According to r2SCAN, V2RhIr [Amm2] has a net transport spin polarization along the majority-spin direction of 0.00 %, a minimum plasma energy ħω_p over all directions of 2.88 eV, a largest principal plasma frequency of 4.19 eV, a resistivity–mean free path product of 17.8 10⁻¹⁶ Ω m², a ρ × λ (best axis) of 11.9 10⁻¹⁶ Ω m² and a product of bulk resistivity and mean free path along the least favourable axis of 23.9 10⁻¹⁶ Ω m².
According to r2SCAN, Cu3Zn [Pm-3m] has a net transport spin polarization along the majority-spin direction of 0.00 %, a minimum plasma energy ħω_p over all directions of 9.14 eV, a largest principal plasma frequency of 9.14 eV, a resistivity–mean free path product of 7.0 10⁻¹⁶ Ω m², a ρ × λ (best axis) of 7.0 10⁻¹⁶ Ω m² and a product of bulk resistivity and mean free path along the least favourable axis of 7.0 10⁻¹⁶ Ω m².
According to r2SCAN, Ir4Si3As [Pm] has a net transport spin polarization along the majority-spin direction of 0.00 %, a minimum plasma energy ħω_p over all directions of 2.21 eV, a largest principal plasma frequency of 5.53 eV, a resistivity–mean free path product of 21.4 10⁻¹⁶ Ω m², a ρ × λ (best axis) of 11.6 10⁻¹⁶ Ω m² and a product of bulk resistivity and mean free path along the least favourable axis of 44.6 10⁻¹⁶ Ω m².
At the r2SCAN level, KTi6Bi2 [P4/mmm] shows a net transport spin polarization along the majority-spin direction of -2 %, a minimum plasma energy ħω_p over all directions of 1.89 eV, a largest principal plasma frequency of 2.09 eV, a resistivity–mean free path product of 29.1 10⁻¹⁶ Ω m², a ρ × λ (best axis) of 25.4 10⁻¹⁶ Ω m² and a product of bulk resistivity and mean free path along the least favourable axis of 41.1 10⁻¹⁶ Ω m².
At the r2SCAN+rVV10 level, HgBS [R-3m] shows a net transport spin polarization along the majority-spin direction of 0.00 %, a √⟨v_F²⟩ of 8.26 10⁵ m/s, a minimum plasma energy ħω_p over all directions of 0.96 eV, a resistivity–mean free path product of 36.6 10⁻¹⁶ Ω m², a ρ × λ (best axis) of 25.6 10⁻¹⁶ Ω m² and a product of bulk resistivity and mean free path along the least favourable axis of 260.4 10⁻¹⁶ Ω m².
According to r2SCAN, Pa2Ni2In [P4/mbm] has a net transport spin polarization along the majority-spin direction of 0.00 %, a minimum plasma energy ħω_p over all directions of 2.11 eV, a largest principal plasma frequency of 3.59 eV, a resistivity–mean free path product of 22.7 10⁻¹⁶ Ω m², a ρ × λ (best axis) of 13.4 10⁻¹⁶ Ω m² and a product of bulk resistivity and mean free path along the least favourable axis of 34.9 10⁻¹⁶ Ω m².
According to r2SCAN, Sc3ZrN4 [Cmmm] has a net transport spin polarization along the majority-spin direction of 0.00 %, a minimum plasma energy ħω_p over all directions of 4.92 eV, a largest principal plasma frequency of 5.15 eV, a resistivity–mean free path product of 16.7 10⁻¹⁶ Ω m², a ρ × λ (best axis) of 16.2 10⁻¹⁶ Ω m² and a product of bulk resistivity and mean free path along the least favourable axis of 17.7 10⁻¹⁶ Ω m².
According to r2SCAN, Ag3Au3In [Imm2] has a net transport spin polarization along the majority-spin direction of 0.00 %, a minimum plasma energy ħω_p over all directions of 6.51 eV, a largest principal plasma frequency of 7.81 eV, a resistivity–mean free path product of 11.3 10⁻¹⁶ Ω m², a ρ × λ (best axis) of 9.6 10⁻¹⁶ Ω m² and a product of bulk resistivity and mean free path along the least favourable axis of 14.2 10⁻¹⁶ Ω m².
According to r2SCAN, Cd2GaC [P-31m] has a net transport spin polarization along the majority-spin direction of 0.00 %, a minimum plasma energy ħω_p over all directions of 0.77 eV, a largest principal plasma frequency of 5.27 eV, a resistivity–mean free path product of 22.6 10⁻¹⁶ Ω m², a ρ × λ (best axis) of 15.4 10⁻¹⁶ Ω m² and a product of bulk resistivity and mean free path along the least favourable axis of 387.6 10⁻¹⁶ Ω m².
At the r2SCAN level, PaRuGe [Cmcm] shows a net transport spin polarization along the majority-spin direction of 0.00 %, a minimum plasma energy ħω_p over all directions of 1.75 eV, a largest principal plasma frequency of 3.11 eV, a resistivity–mean free path product of 20.0 10⁻¹⁶ Ω m², a ρ × λ (best axis) of 14.0 10⁻¹⁶ Ω m² and a product of bulk resistivity and mean free path along the least favourable axis of 39.7 10⁻¹⁶ Ω m².
At the r2SCAN+rVV10 level, CaIn3N4 [P-43m] shows a net transport spin polarization along the majority-spin direction of -100 %, a √⟨v_F²⟩ of 0.66 10⁵ m/s, a minimum plasma energy ħω_p over all directions of 0.98 eV, a resistivity–mean free path product of 41.4 10⁻¹⁶ Ω m², a ρ × λ (best axis) of 41.4 10⁻¹⁶ Ω m² and a product of bulk resistivity and mean free path along the least favourable axis of 41.4 10⁻¹⁶ Ω m².
At the r2SCAN level, La5Rh3 [Pnma] shows a net transport spin polarization along the majority-spin direction of 0.00 %, a minimum plasma energy ħω_p over all directions of 1.55 eV, a largest principal plasma frequency of 1.82 eV, a resistivity–mean free path product of 39.0 10⁻¹⁶ Ω m², a ρ × λ (best axis) of 34.2 10⁻¹⁶ Ω m² and a product of bulk resistivity and mean free path along the least favourable axis of 45.4 10⁻¹⁶ Ω m².
According to r2SCAN, KBa2SrTi2Ta2O12 [P-4m2] has a net transport spin polarization along the majority-spin direction of 0.00 %, a minimum plasma energy ħω_p over all directions of 2.50 eV, a largest principal plasma frequency of 2.51 eV, a resistivity–mean free path product of 30.5 10⁻¹⁶ Ω m², a ρ × λ (best axis) of 30.4 10⁻¹⁶ Ω m² and a product of bulk resistivity and mean free path along the least favourable axis of 30.6 10⁻¹⁶ Ω m².
According to r2SCAN, rutile-type TaO2 has a net transport spin polarization along the majority-spin direction of 0.00 %, a minimum plasma energy ħω_p over all directions of 2.98 eV, a largest principal plasma frequency of 7.58 eV, a resistivity–mean free path product of 12.2 10⁻¹⁶ Ω m², a ρ × λ (best axis) of 6.4 10⁻¹⁶ Ω m² and a product of bulk resistivity and mean free path along the least favourable axis of 22.6 10⁻¹⁶ Ω m².
At the r2SCAN level, Po2Te [P-3m1] shows a net transport spin polarization along the majority-spin direction of 0.00 %, a minimum plasma energy ħω_p over all directions of 7.22 eV, a largest principal plasma frequency of 7.58 eV, a resistivity–mean free path product of 12.3 10⁻¹⁶ Ω m², a ρ × λ (best axis) of 11.4 10⁻¹⁶ Ω m² and a product of bulk resistivity and mean free path along the least favourable axis of 12.8 10⁻¹⁶ Ω m².
At the r2SCAN level, MgAlB4 [Immm] shows a net transport spin polarization along the majority-spin direction of 0.00 %, a minimum plasma energy ħω_p over all directions of 6.69 eV, a largest principal plasma frequency of 7.35 eV, a resistivity–mean free path product of 12.9 10⁻¹⁶ Ω m², a ρ × λ (best axis) of 11.9 10⁻¹⁶ Ω m² and a product of bulk resistivity and mean free path along the least favourable axis of 13.5 10⁻¹⁶ Ω m².